Simulation summary

| crystal | symmetry | case | method | largest lasting moment of a d shell in the paramagnet [μB] | largest instantaneous moment of a d shell [μB] |
|---|---|---|---|---|---|
| Heusler HfNi2Sn | - | niobium at the hafnium position, 1 of 8 replaced | PBEsol+DMFT | 0.125 | 1.715 |
| monoclinic FePd3Au | C2/c | - | PBEsol+DMFT | 2.969 | 3.066 |
| monoclinic NaLaNiWO6 | P2_1/m | neutral oxygen-site vacancy (site 4 of 4), 40-site supercell | PBEsol+DMFT | 1.868 | 1.917 |
| NaCl-type tin selenide | - | cobalt at the tin position, x_Co = 12.5% | PBEsol+DMFT | 1.833 | 1.923 |